First-principles data

PBEsol predicts that ordered Hf₀.₅Zr₀.₅N (P6̄m2) (remark: doubtful) has a mean Fermi velocity of 4.781 10⁵ m/s.

optB88-vdW predicts that indium monobismuthide (InBi) (P4/nmm) ((001)-plane biaxial strain: +1.5%) (remark: doubtful: the k-mesh, or the interpolation on it, may be too coarse) has a mean Fermi velocity of 6.248 10⁵ m/s.